DFT results

* AlPdGd (space group P-62m), (10-10) surface plane, 12.4 Å film: PBEsol+DMFT maximum PM-phase persistent d-shell moment 0.009 μB, max. instantaneous d moment 0.763 μB, quasi-particle mass in units of the bare band mass 1.002
* SnCoCuSe4 (space group Imma): PBEsol+DMFT maximum PM-phase persistent d-shell moment 0.146 μB, max. instantaneous d moment 1.344 μB
* TiO (space group P-62m): PBEsol+DMFT maximum PM-phase persistent d-shell moment 0.000 μB, max. instantaneous d moment 1.477 μB
* Ni2La3N3P2 (space group I4/mmm), (100) surface plane, 5.7 Å film: PBEsol+DMFT maximum PM-phase persistent d-shell moment 0.006 μB, max. instantaneous d moment 0.720 μB, quasi-particle mass in units of the bare band mass 1.009
* β-MoB2, Ni_Mo center, 1 in 8: PBEsol+DMFT maximum PM-phase persistent d-shell moment 0.115 μB, max. instantaneous d moment 1.723 μB
* NiS2 (space group Pnnm): PBEsol+DMFT maximum PM-phase persistent d-shell moment 0.440 μB, max. instantaneous d moment 1.123 μB, quasi-particle mass in units of the bare band mass 1.832
* CsCl-type PdMn, Mn-site vanadium, 1 in 16: PBEsol+DMFT (remark: not the ground state) maximum PM-phase persistent d-shell moment 4.007 μB, max. instantaneous d moment 4.081 μB
* Cr5Te6Se2 (space group C2/m), Mn_Cr center (next to 1 Cr, 1 Se and 5 Te), 1 in 10: PBEsol+DMFT maximum PM-phase persistent d-shell moment 3.439 μB, max. instantaneous d moment 3.656 μB
* CrInCuS4 (space group Imma), neutral Cu_Cr center, 28-atom cell: PBEsol+DMFT maximum PM-phase persistent d-shell moment 2.967 μB, max. instantaneous d moment 3.228 μB
* γ′-Co3Ti, Ge_Ti center, 25% Ge: PBEsol+DMFT maximum PM-phase persistent d-shell moment 0.393 μB, max. instantaneous d moment 1.609 μB
* SrMnGe (space group P4/nmm): PBEsol+DMFT maximum PM-phase persistent d-shell moment 2.577 μB, max. instantaneous d moment 3.008 μB
* Ag3Au12Cr (space group P4/mmm), neutral V_Ag center (site 1 of 2), 32-atom cell: PBEsol+DMFT maximum PM-phase persistent d-shell moment 4.466 μB, max. instantaneous d moment 4.530 μB
* PdCoSi (space group P4/nmm), (100) surface plane, 7.0 Å film: PBEsol+DMFT maximum PM-phase persistent d-shell moment 0.532 μB, max. instantaneous d moment 1.425 μB, quasi-particle mass in units of the bare band mass 1.730
* MoWCr2N4 (space group P3m1), Sn_Cr center (site 2 of 4), 8.33% Sn: PBEsol+DMFT maximum PM-phase persistent d-shell moment 1.145 μB, max. instantaneous d moment 2.253 μB
* CoCaLiH6, thin (110)-oriented layer, about 9 Å thick, with Cl for the outermost H: PBEsol+DMFT maximum PM-phase persistent d-shell moment 0.478 μB, max. instantaneous d moment 1.272 μB, quasi-particle mass in units of the bare band mass 2.092
* GaMn3N (space group R-3m), O_N center, 1 in 7: PBEsol+DMFT maximum PM-phase persistent d-shell moment 1.439 μB, max. instantaneous d moment 2.399 μB
* NiCo2Ir (space group P4/mmm): PBEsol+DMFT maximum PM-phase persistent d-shell moment 0.887 μB, max. instantaneous d moment 1.671 μB
* FeCo2Al8 (space group Immm), (001) surface, 5.3 Å film: PBEsol+DMFT (remark: not the ground state) maximum PM-phase persistent d-shell moment 0.440 μB, max. instantaneous d moment 1.782 μB, quasi-particle mass in units of the bare band mass 1.281
* RhCo4 (space group P-6m2): PBEsol+DMFT maximum PM-phase persistent d-shell moment 0.886 μB, max. instantaneous d moment 1.680 μB
* AlCoF6 (space group R-3), (10-10) surface plane, 4.3 Å film: PBEsol+DMFT maximum PM-phase persistent d-shell moment 3.818 μB, max. instantaneous d moment 3.839 μB
* CrB2 (space group R-3m), (11-20) surface, 5.8 Å film: PBEsol+DMFT maximum PM-phase persistent d-shell moment 0.729 μB, max. instantaneous d moment 2.037 μB, quasi-particle mass in units of the bare band mass 1.554
* GaMnGe (space group P4/nmm), Hg_Ga center, 1 in 8: PBEsol+DMFT maximum PM-phase persistent d-shell moment 2.806 μB, max. instantaneous d moment 3.156 μB
* Ti2V2O7 (space group C2/m), (010) surface plane, 4.3 Å film: PBEsol+DMFT maximum PM-phase persistent d-shell moment 1.926 μB, max. instantaneous d moment 2.148 μB
* LN-type SnZnO3, Pd_Sn center, 1 in 8: PBEsol+DMFT maximum PM-phase persistent d-shell moment 0.036 μB, max. instantaneous d moment 1.103 μB
* MnAg2MgO4 (space group P2/m), neutral Ag_Mn center, 32-atom cell: PBEsol+DMFT maximum PM-phase persistent d-shell moment 2.988 μB, max. instantaneous d moment 3.185 μB
* TaSe3 (space group P21/m), Pd_Ta center (site 2 of 2), 1 in 8: PBEsol+DMFT maximum PM-phase persistent d-shell moment 0.031 μB, max. instantaneous d moment 0.903 μB
* CuMn4S8 (space group F-43m), (001) surface plane, 4.6 Å film: PBEsol+DMFT (remark: not the ground state) maximum PM-phase persistent d-shell moment 3.220 μB, max. instantaneous d moment 3.461 μB
* Co9NbTa2 (space group R-3m), (0001) surface plane, 6.2 Å film: PBEsol+DMFT maximum PM-phase persistent d-shell moment 0.474 μB, max. instantaneous d moment 1.728 μB, quasi-particle mass in units of the bare band mass 1.721
* MnB (space group Cmcm), C substituting for B, 12.5% C: PBEsol+DMFT maximum PM-phase persistent d-shell moment 1.167 μB, max. instantaneous d moment 2.191 μB
* Cr4TaTi (space group F-43m), Hf_Ti center, 1 in 4: PBEsol+DMFT maximum PM-phase persistent d-shell moment 0.187 μB, max. instantaneous d moment 1.979 μB
* NiSbO2 (space group C2221), (110) surface, 8.8 Å film: PBEsol+DMFT maximum PM-phase persistent d-shell moment 0.909 μB, max. instantaneous d moment 1.063 μB
* CrMnRuSb (space group F-43m), neutral Mn vacancy, 32-atom cell: PBEsol+DMFT maximum PM-phase persistent d-shell moment 3.743 μB, max. instantaneous d moment 3.867 μB